Q: What does HSE06 give for ordered InAs0.25Sb0.75 (space group I-42m, tetragonal)?
A: The computed band gap Eg is 0.3 eV.

Task: estimate the r²SCAN result for alpha′-Ag3In.
Answer: N(E) within ~0.2 eV of EF 0.290 states/eV per atom and mean Fermi velocity ⟨vF⟩ 12.69 10⁵ m/s